{"compound": "CuSiO3", "space_group": "Pbcm", "method": "r2SCAN+U", "energy of formation [eV/atom]": -2.16}